Computed values

We ran ωB97M-V//r2SCAN+rVV10 on the reaction O-GaCl2* + H2O → O-GaCl(OH)* + HCl (co-reactant's ligand exchange; following O-H* + GaCl3 → O-GaCl2* + HCl; the grafted Ga is bonded to one O and one OH of the surface) on hydroxylated wurtzite ZnO(0001), OH_br density = 5.6 nm⁻² (br = bridging) (surface cell area 1.08 nm²) (remark: not checked against measurements; the polar slab has an unscreened field; the reference surface relaxed to a lower form) and found that its adsorption energy before reaction (negative if bound) is -1.12 eV, its reaction energy (from the separated reactants to the separated products) is 1.97 eV and its reaction energy (from the separated reactants to the separated products, at the best site found) is 0.55 eV.